Relaxed structures from a DFT study of a Ga vacancy near the interface of pseudomorphic Al0.25Ga0.75N on GaN(0001)

They can include metastable forms and reference structures, such as a clean host or a free molecule. Learned potentials proposed many of the starting structures, and made any amorphous part.

A periodic cell (Al20Ga139N160, charge -2, net moment 1 μB), relaxed in HSE06:
319
Lattice="12.7344 0 0 0 11.0283 0 0 0 25.7721" pbc="T T T"
N 3.181 1.839 0.671
N 6.365 1.84 0.715
N 9.549 1.838 0.669
N 12.733 1.841 0.713
N 1.588 4.595 0.715
N 4.774 4.594 0.716
N 7.955 4.596 0.702
N 11.144 4.595 0.712
N -0.001 7.354 0.67
N 3.18 7.356 0.717
N 6.365 7.353 0.661
N 9.548 7.355 0.702
N 1.591 10.11 0.714
N 4.769 10.11 0.717
N 7.959 10.11 0.715
N 11.14 10.11 0.713
Ga 1.594 0.923 1.331
Ga 4.769 0.923 1.332
Ga 7.962 0.923 1.33
Ga 11.136 0.923 1.329
Ga 3.181 3.672 1.332
Ga 6.368 3.679 1.338
Ga 9.547 3.674 1.323
Ga 12.731 3.678 1.343
Ga 1.584 6.437 1.332
Ga 4.78 6.438 1.326
Ga 7.953 6.437 1.32
Ga 11.142 6.438 1.323
Ga 3.181 9.191 1.346
Ga 6.366 9.184 1.325
Ga 9.549 9.188 1.337
Ga 12.732 9.186 1.33
N 1.592 0.921 3.292
N 4.771 0.921 3.292
N 7.959 0.921 3.29
N 11.14 0.921 3.29
N 3.181 3.674 3.292
N 6.366 3.677 3.296
N 9.549 3.675 3.286
N 12.733 3.676 3.299
N 1.588 6.435 3.292
N 4.776 6.435 3.289
N 7.955 6.435 3.285
N 11.143 6.435 3.287
N -0.001 9.189 3.291
N 3.181 9.191 3.301
N 6.365 9.188 3.288
N 9.55 9.191 3.295
Ga 3.182 1.838 3.931
Ga 6.366 1.839 3.925
Ga 9.55 1.84 3.927
Ga 12.733 1.838 3.927
Ga 1.591 4.596 3.927
Ga 4.774 4.597 3.925
Ga 7.959 4.597 3.922
Ga 11.139 4.597 3.923
Ga 3.183 7.351 3.926
Ga 6.367 7.353 3.926
Ga 9.549 7.352 3.922
Ga 12.732 7.353 3.929
Ga 1.589 10.111 3.928
Ga 4.776 10.11 3.926
Ga 7.957 10.11 3.923
Ga 11.141 10.11 3.925
N 0 1.838 5.883
N 3.182 1.838 5.885
N 6.366 1.838 5.88
N 9.551 1.839 5.881
N 1.591 4.596 5.882
N 4.774 4.596 5.881
N 7.959 4.596 5.878
N 11.142 4.596 5.879
N -0.001 7.353 5.883
N 3.183 7.352 5.882
N 6.366 7.353 5.881
N 9.55 7.352 5.878
N 1.591 10.11 5.883
N 4.775 10.11 5.882
N 7.958 10.11 5.879
N 11.143 10.11 5.881
Ga 1.59 0.919 6.526
Ga 4.775 0.919 6.523
Ga 7.958 0.919 6.52
Ga 11.142 0.919 6.523
Ga -0.001 3.676 6.522
Ga 3.182 3.677 6.523
Ga 6.367 3.677 6.52
Ga 9.55 3.677 6.52
Ga 1.591 6.433 6.523
Ga 4.775 6.434 6.522
Ga 7.959 6.433 6.52
Ga 11.141 6.433 6.521
Ga -0.001 9.191 6.523
Ga 3.183 9.191 6.523
Ga 6.367 9.191 6.522
Ga 9.55 9.19 6.521
N 1.591 0.918 8.477
N 4.775 0.919 8.473
N 7.959 0.92 8.468
N 11.143 0.919 8.472
N 0.001 3.675 8.474
N 3.182 3.675 8.473
N 6.367 3.676 8.472
N 9.551 3.676 8.469
N 1.592 6.432 8.473
N 4.775 6.434 8.472
N 7.959 6.433 8.468
N 11.143 6.433 8.469
N 0 9.191 8.473
N 3.182 9.191 8.476
N 6.367 9.191 8.472
N 9.551 9.191 8.472
Ga -0.001 1.837 9.123
Ga 3.184 1.838 9.12
Ga 6.368 1.836 9.119
Ga 9.55 1.839 9.117
Ga 1.592 4.595 9.122
Ga 4.774 4.594 9.116
Ga 7.961 4.596 9.118
Ga 11.141 4.596 9.118
Ga -0.001 7.352 9.118
Ga 3.183 7.351 9.119
Ga 6.37 7.351 9.117
Ga 9.551 7.351 9.119
Ga 1.59 10.109 9.124
Ga 4.776 10.11 9.12
Ga 7.959 10.112 9.117
Ga 11.144 10.11 9.121
N 0.001 1.835 11.071
N 3.184 1.836 11.067
N 6.368 1.833 11.065
N 9.552 1.837 11.059
N 1.595 4.596 11.07
N 4.771 4.594 11.06
N 7.963 4.595 11.06
N 11.143 4.595 11.06
N 3.182 7.35 11.067
N 0.002 7.353 11.061
N 6.37 7.351 11.062
N 9.553 7.35 11.06
N 1.59 10.109 11.074
N 4.776 10.111 11.068
N 7.958 10.115 11.061
N 11.148 10.111 11.066
Ga 1.593 0.919 11.723
Ga 4.777 0.921 11.724
Ga 7.963 0.923 11.725
Ga 11.138 0.919 11.725
Ga 3.185 3.673 11.722
Ga 6.37 3.677 11.708
Ga 9.552 3.675 11.723
Ga 12.731 3.677 11.711
Ga 1.588 6.434 11.723
Ga 4.777 6.43 11.708
Ga 7.967 6.429 11.728
Ga 11.143 6.433 11.723
Ga 3.185 9.188 11.712
Ga 6.372 9.192 11.709
Ga 9.551 9.19 11.709
Ga 12.731 9.185 11.726
N 0.004 3.674 13.649
N 6.357 3.675 13.629
N 9.548 9.201 13.63
N 1.623 0.931 13.676
N 4.746 0.932 13.674
N 7.989 0.945 13.674
N 11.114 0.937 13.672
N 3.182 3.637 13.674
N 9.562 3.642 13.654
N 1.566 6.448 13.673
N 4.804 6.444 13.655
N 7.936 6.448 13.665
N 11.181 6.443 13.655
N -0.001 9.152 13.676
N 3.188 9.185 13.654
N 6.372 9.162 13.655
Al 6.386 7.343 14.227
Al 3.186 1.833 14.284
Ga 12.731 1.84 14.302
Ga 6.371 1.854 14.312
Al 9.553 1.852 14.296
Ga 1.589 4.592 14.301
Ga 4.787 4.588 14.297
Ga 11.137 4.599 14.302
Ga 3.191 7.345 14.304
Al 12.725 7.344 14.296
Ga 1.592 10.1 14.304
Ga 4.783 10.103 14.303
Ga 7.971 10.111 14.3
Ga 11.13 10.103 14.313
Ga 7.959 4.597 14.36
Ga 9.551 7.355 14.36
N 6.155 7.475 16.091
N 3.18 1.829 16.177
N 9.577 1.824 16.18
N 7.907 4.399 16.2
N 4.798 4.56 16.249
N 11.18 4.577 16.248
N 0.037 7.342 16.179
N 9.703 7.497 16.199
N 8 10.105 16.25
N 6.338 1.835 16.258
N 0.016 1.883 16.253
N 1.567 4.571 16.253
N 3.193 7.372 16.256
N 1.632 10.085 16.256
N 4.745 10.081 16.256
N 11.142 10.132 16.259
Ga 7.977 0.942 16.847
Al 6.394 3.669 16.844
Ga 9.509 3.708 16.84
Ga 11.099 6.456 16.84
Al 9.572 9.174 16.843
Ga 12.726 9.168 16.846
Ga 1.597 0.917 16.855
Ga 4.762 0.91 16.861
Ga 11.145 0.937 16.86
Ga 3.185 3.658 16.857
Al 12.726 3.686 16.851
Ga 1.586 6.431 16.858
Ga 4.782 6.392 16.889
Al 3.191 9.175 16.854
Ga 6.405 9.211 16.887
N 0.002 3.678 18.748
N 6.355 3.662 18.749
N 3.184 9.185 18.75
N 9.558 9.208 18.748
N 1.624 0.936 18.817
N 4.735 0.932 18.822
N 7.992 0.94 18.816
N 11.117 0.943 18.824
N 3.181 3.636 18.819
N 9.555 3.636 18.814
N 1.562 6.449 18.82
N 4.801 6.447 18.83
N 11.182 6.452 18.813
N 0.003 9.152 18.814
N 6.366 9.161 18.829
N 7.909 6.462 19.035
Al 3.182 1.837 19.414
Ga 6.37 1.849 19.409
Al 9.55 1.85 19.405
Ga 12.732 1.851 19.412
Ga 1.583 4.591 19.412
Ga 4.793 4.585 19.418
Ga 7.95 4.635 19.358
Ga 11.134 4.601 19.399
Al 6.39 7.34 19.425
Ga 9.513 7.342 19.357
Al 12.724 7.347 19.405
Ga 3.184 7.354 19.419
Ga 1.596 10.101 19.409
Ga 4.77 10.103 19.419
Ga 7.977 10.104 19.413
Ga 11.133 10.105 19.408
N 3.179 1.841 21.31
N 9.552 1.834 21.307
N 0.003 7.354 21.306
N 6.324 7.377 21.342
N 0.002 1.879 21.379
N 6.36 1.869 21.38
N 7.922 4.547 21.389
N 1.558 4.577 21.379
N 4.803 4.576 21.385
N 11.175 4.577 21.376
N 3.173 7.391 21.383
N 9.574 7.407 21.388
N 1.622 10.092 21.377
N 4.733 10.097 21.384
N 7.989 10.093 21.383
N 11.115 10.097 21.379
Ga 7.951 6.438 21.877
Ga 1.596 0.924 21.97
Ga 4.765 0.925 21.971
Ga 7.966 0.925 21.966
Ga 11.133 0.925 21.966
Ga 3.182 3.671 21.971
Al 6.371 3.675 21.97
Ga 9.542 3.671 21.959
Al 12.728 3.681 21.97
Ga 1.577 6.439 21.969
Ga 4.774 6.44 21.98
Ga 11.141 6.443 21.959
Al 3.18 9.191 21.974
Ga 6.361 9.189 21.978
Al 9.553 9.188 21.968
Ga 12.73 9.181 21.966
N 1.624 0.939 23.935
N 4.736 0.94 23.938
N 7.991 0.943 23.935
N 11.108 0.941 23.934
N 3.178 3.636 23.937
N 9.553 3.636 23.935
N -0.001 3.677 23.872
N 6.358 3.674 23.876
N 1.554 6.454 23.937
N 4.8 6.451 23.945
N 7.92 6.455 23.904
N 11.179 6.452 23.935
N 3.18 9.191 23.875
N 6.363 9.16 23.945
N 9.549 9.199 23.874
N 12.733 9.151 23.934
Al 3.18 1.839 24.538
Ga 6.365 1.845 24.526
Al 9.549 1.842 24.534
Ga 12.731 1.845 24.525
Ga 1.584 4.594 24.526
Ga 4.776 4.592 24.528
Ga 7.953 4.604 24.501
Ga 11.143 4.595 24.521
Al 6.372 7.35 24.519
Ga 3.179 7.357 24.53
Ga 9.54 7.353 24.501
Al 12.729 7.352 24.535
Ga 1.592 10.107 24.526
Ga 4.768 10.109 24.529
Ga 7.962 10.111 24.525
Ga 11.136 10.108 24.524

A periodic cell (Al20Ga139N160, charge -3), relaxed in HSE06:
319
Lattice="12.7344 0 0 0 11.0283 0 0 0 25.7721" pbc="T T T"
N -0.001 1.841 0.713
N 3.181 1.839 0.669
N 6.365 1.84 0.713
N 9.55 1.837 0.668
N 1.588 4.595 0.714
N 4.774 4.594 0.714
N 7.955 4.596 0.697
N 11.145 4.594 0.712
N 0 7.354 0.669
N 3.18 7.356 0.714
N 6.366 7.353 0.655
N 9.549 7.355 0.697
N 1.592 10.11 0.713
N 4.77 10.11 0.714
N 7.96 10.11 0.712
N 11.141 10.11 0.713
Ga 1.594 0.923 1.329
Ga 4.77 0.923 1.327
Ga 7.962 0.922 1.326
Ga 11.136 0.922 1.327
Ga 3.182 3.672 1.328
Ga 6.369 3.679 1.332
Ga 9.546 3.674 1.318
Ga 12.732 3.678 1.341
Ga 1.585 6.437 1.328
Ga 4.782 6.438 1.32
Ga 7.954 6.436 1.312
Ga 11.141 6.438 1.318
Ga 3.182 9.191 1.342
Ga 6.366 9.182 1.319
Ga 9.549 9.187 1.332
Ga 12.733 9.186 1.328
N 1.592 0.92 3.29
N 4.772 0.921 3.289
N 7.96 0.921 3.288
N 11.14 0.921 3.289
N -0.001 3.676 3.297
N 3.182 3.674 3.29
N 6.366 3.677 3.292
N 9.549 3.675 3.283
N 1.588 6.434 3.289
N 4.776 6.435 3.284
N 7.956 6.435 3.28
N 11.143 6.435 3.284
N -0.001 9.189 3.289
N 3.182 9.191 3.298
N 6.365 9.188 3.284
N 9.55 9.19 3.292
Ga 3.182 1.838 3.93
Ga 6.366 1.839 3.923
Ga 9.55 1.84 3.926
Ga 12.733 1.837 3.927
Ga 1.591 4.596 3.926
Ga 4.774 4.597 3.922
Ga 7.959 4.597 3.919
Ga 11.139 4.597 3.921
Ga 3.183 7.351 3.924
Ga 6.367 7.352 3.923
Ga 9.549 7.351 3.92
Ga 12.732 7.352 3.927
Ga 1.589 10.11 3.927
Ga 4.776 10.11 3.924
Ga 7.957 10.109 3.921
Ga 11.141 10.11 3.924
N 0 1.838 5.881
N 3.182 1.838 5.883
N 6.366 1.838 5.877
N 9.551 1.839 5.878
N 1.591 4.596 5.88
N 4.774 4.595 5.877
N 7.959 4.596 5.874
N 11.142 4.596 5.877
N -0.001 7.353 5.88
N 3.183 7.352 5.879
N 6.367 7.353 5.876
N 9.55 7.352 5.874
N 1.591 10.11 5.881
N 4.775 10.11 5.878
N 7.958 10.11 5.876
N 11.143 10.11 5.878
Ga 1.591 0.919 6.528
Ga 4.776 0.919 6.524
Ga 7.958 0.919 6.521
Ga 11.142 0.919 6.525
Ga -0.001 3.676 6.524
Ga 3.183 3.677 6.524
Ga 6.367 3.677 6.521
Ga 9.55 3.677 6.522
Ga 1.591 6.433 6.524
Ga 4.775 6.434 6.522
Ga 7.959 6.433 6.52
Ga 11.141 6.434 6.522
Ga -0.001 9.191 6.525
Ga 3.183 9.191 6.524
Ga 6.367 9.191 6.522
Ga 9.55 9.19 6.522
N 1.591 0.918 8.476
N 4.775 0.919 8.471
N 7.958 0.921 8.466
N 11.143 0.919 8.471
N 0 3.675 8.473
N 3.182 3.675 8.47
N 6.367 3.676 8.469
N 9.55 3.676 8.467
N 1.591 6.433 8.471
N 4.774 6.434 8.467
N 7.959 6.433 8.464
N 11.142 6.434 8.468
N 0 9.191 8.472
N 3.182 9.191 8.473
N 6.366 9.191 8.467
N 9.551 9.191 8.469
Ga 3.184 1.838 9.125
Ga 6.368 1.837 9.125
Ga 9.549 1.839 9.122
Ga 12.733 1.837 9.128
Ga 1.593 4.596 9.126
Ga 4.774 4.595 9.12
Ga 7.96 4.598 9.124
Ga 11.14 4.596 9.123
Ga -0.001 7.352 9.124
Ga 3.184 7.351 9.124
Ga 6.369 7.352 9.12
Ga 9.549 7.351 9.124
Ga 1.59 10.108 9.13
Ga 4.776 10.11 9.125
Ga 7.958 10.112 9.121
Ga 11.143 10.11 9.126
N 0.001 1.834 11.072
N 3.184 1.837 11.067
N 6.367 1.834 11.065
N 9.551 1.838 11.06
N 1.595 4.596 11.07
N 4.771 4.593 11.057
N 7.962 4.597 11.059
N 11.142 4.596 11.06
N 9.551 7.35 11.06
N 0.001 7.353 11.062
N 3.182 7.35 11.065
N 6.368 7.352 11.054
N 1.59 10.108 11.075
N 4.775 10.111 11.065
N 7.958 10.116 11.058
N 11.147 10.111 11.067
Ga 1.594 0.918 11.73
Ga 4.777 0.918 11.734
Ga 7.961 0.922 11.733
Ga 11.136 0.919 11.732
Ga 3.187 3.675 11.729
Ga 6.369 3.679 11.716
Ga 9.549 3.677 11.731
Ga 12.731 3.679 11.717
Ga 1.59 6.436 11.732
Ga 4.78 6.432 11.722
Ga 7.959 6.434 11.744
Ga 11.14 6.434 11.732
Ga 3.188 9.187 11.723
Ga 6.372 9.188 11.723
Ga 9.547 9.188 11.717
Ga 12.73 9.185 11.733
N 6.358 3.677 13.632
N 4.799 6.439 13.649
N 6.374 9.17 13.649
N 9.546 9.201 13.634
N 1.622 0.93 13.678
N 4.744 0.934 13.677
N 7.989 0.947 13.676
N 11.113 0.936 13.674
N 3.18 3.637 13.674
N 9.561 3.643 13.658
N 0.004 3.673 13.65
N 11.178 6.442 13.658
N 1.564 6.45 13.675
N 7.927 6.453 13.665
N 3.188 9.184 13.657
N 12.732 9.152 13.679
Al 3.187 1.835 14.292
Ga 12.731 1.839 14.306
Ga 6.369 1.858 14.319
Al 9.549 1.853 14.302
Ga 1.59 4.595 14.306
Ga 4.788 4.598 14.307
Ga 11.135 4.599 14.307
Ga 3.203 7.343 14.326
Al 12.723 7.342 14.302
Al 6.371 7.353 14.326
Ga 1.596 10.097 14.311
Ga 4.79 10.096 14.326
Ga 7.962 10.107 14.31
Ga 11.125 10.099 14.32
Ga 7.954 4.614 14.374
Ga 9.532 7.35 14.375
N 6.195 7.456 16.104
N 3.172 1.844 16.181
N 9.579 1.813 16.184
N 7.922 4.373 16.205
N 0.033 7.339 16.183
N 9.724 7.499 16.205
N 6.335 1.841 16.263
N 0.013 1.882 16.257
N 1.563 4.572 16.257
N 4.798 4.569 16.253
N 11.184 4.572 16.251
N 3.16 7.373 16.267
N 1.623 10.089 16.26
N 4.725 10.114 16.266
N 7.993 10.106 16.254
N 11.14 10.129 16.264
Ga 7.967 0.932 16.844
Al 6.393 3.68 16.841
Ga 9.516 3.693 16.84
Ga 4.844 6.451 16.847
Ga 11.106 6.453 16.84
Ga 6.385 9.131 16.845
Al 3.194 9.174 16.847
Al 9.559 9.17 16.84
Ga 12.723 9.163 16.845
Ga 1.6 0.92 16.854
Ga 4.757 0.914 16.86
Ga 11.144 0.931 16.86
Ga 3.192 3.675 16.855
Al 12.729 3.685 16.852
Ga 1.588 6.435 16.859
N 1.624 0.936 18.821
N 4.733 0.938 18.829
N 7.991 0.941 18.819
N 11.119 0.941 18.828
N 3.181 3.638 18.823
N 9.562 3.629 18.818
N 0.003 3.676 18.752
N 6.356 3.663 18.752
N 1.56 6.448 18.828
N 4.801 6.449 18.827
N 11.188 6.448 18.818
N 0.002 9.15 18.819
N 3.182 9.187 18.752
N 6.364 9.163 18.826
N 9.558 9.207 18.751
N 7.924 6.454 19.117
Ga -0.001 1.849 19.41
Al 3.184 1.84 19.412
Ga 6.368 1.849 19.403
Al 9.55 1.844 19.403
Ga 1.585 4.592 19.41
Ga 4.794 4.597 19.403
Ga 7.955 4.622 19.357
Ga 11.136 4.599 19.399
Al 6.387 7.342 19.403
Ga 9.525 7.344 19.356
Al 12.728 7.346 19.405
Ga 3.191 7.351 19.404
Ga 1.598 10.099 19.404
Ga 4.776 10.101 19.403
Ga 7.966 10.099 19.398
Ga 11.132 10.102 19.405
N 3.178 1.842 21.312
N 9.554 1.831 21.309
N 0.005 7.354 21.31
N 6.317 7.381 21.339
N 0.002 1.879 21.382
N 6.36 1.867 21.382
N 7.924 4.533 21.397
N 1.558 4.577 21.383
N 4.804 4.576 21.384
N 11.176 4.576 21.38
N 3.171 7.391 21.382
N 9.587 7.413 21.396
N 1.622 10.093 21.379
N 4.731 10.099 21.381
N 7.99 10.093 21.382
N 11.117 10.098 21.382
Ga 7.951 6.438 21.828
Ga 1.597 0.924 21.965
Ga 4.764 0.923 21.963
Ga 7.965 0.922 21.959
Ga 11.135 0.924 21.962
Ga 3.184 3.672 21.965
Al 6.37 3.672 21.967
Ga 9.544 3.667 21.958
Al 12.73 3.681 21.968
Ga 1.581 6.439 21.963
Ga 4.774 6.441 21.969
Ga 11.144 6.443 21.959
Al 3.181 9.19 21.966
Ga 6.36 9.189 21.967
Al 9.554 9.19 21.965
Ga 12.731 9.181 21.962
N 1.624 0.939 23.936
N 4.736 0.94 23.936
N 7.992 0.943 23.934
N 11.109 0.941 23.936
N 3.178 3.636 23.937
N 9.555 3.634 23.938
N 0 3.676 23.873
N 6.357 3.673 23.876
N 1.555 6.453 23.937
N 4.799 6.45 23.943
N 7.921 6.455 23.891
N 11.181 6.451 23.938
N -0.001 9.151 23.935
N 3.18 9.191 23.873
N 6.364 9.161 23.942
N 9.55 9.201 23.875
Al 3.181 1.839 24.534
Ga 6.365 1.844 24.52
Al 9.549 1.841 24.531
Ga 12.732 1.844 24.521
Ga 1.585 4.594 24.522
Ga 4.777 4.593 24.521
Ga 7.953 4.608 24.488
Ga 11.144 4.595 24.518
Al 6.375 7.348 24.505
Ga 3.181 7.356 24.523
Ga 9.537 7.351 24.488
Al 12.73 7.352 24.533
Ga 1.593 10.106 24.521
Ga 4.769 10.108 24.522
Ga 7.962 10.111 24.519
Ga 11.136 10.108 24.52
